La2IrO6 [P21/c]
functional: DFT (r2SCAN)
total magnetic moment per atom: 0.00 μ_B/atom

Cu₇Ge [Fm3̄m]
functional: DFT (r2SCAN)
total magnetic moment per atom: 0.00 μ_B/atom

CF [P63mc]
functional: r2SCAN+rVV10
total magnetic moment per atom: 0.00 μ_B/atom

lithium nitride hydride [I4₁/a]
functional: hybrid DFT (HSE06)
total magnetic moment per atom: 0.00 μ_B/atom

V₄SiC₃ [P6₃/mmc]
functional: DFT (r2SCAN)
total magnetic moment per atom: 0.00 μ_B/atom

Li10PbHg5Sn4Te20 [I222]
functional: r2SCAN+rVV10
total magnetic moment per atom: 0.00 μ_B/atom

LaZr₃₅ [P6̄m2]
functional: DFT-PBEsol
total magnetic moment per atom: 0.00 μ_B/atom

BaAuSb [P63/mmc]
functional: r2SCAN+rVV10
total magnetic moment per atom: 0.00 μ_B/atom

Mg₂GaGe₂P₅ [C222₁]
functional: DFT (r2SCAN)
total magnetic moment per atom: 0.00 μ_B/atom

LiSbTe₂ [R3̄m]
functional: r2SCANh
total magnetic moment per atom: 0.00 μ_B/atom

LiTi2Ta3N6 [P63/mcm]
functional: DFT (r2SCAN)
total magnetic moment per atom: 0.00 μ_B/atom

AgNiVO₄ [P4₁22]
functional: r2SCAN+rVV10
remark: the magnetic order is undecided
total magnetic moment per atom: 0.29 μ_B/atom

Mn₂FeNiAl₄ [C2/m]
functional: DFT (r2SCAN)
total magnetic moment per atom: 0.00 μ_B/atom

Mg20BeSe21 [P1]
functional: HSEsol
total magnetic moment per atom: 0.00 μ_B/atom

MgV₃O₈ [P2₁/c]
functional: r2SCAN+U
remark: the magnetic order is undecided
total magnetic moment per atom: 0.08 μ_B/atom

Mn₂AuInTe₂O₁₂ [P1̄]
functional: r2SCAN+U
total magnetic moment per atom: 0.00 μ_B/atom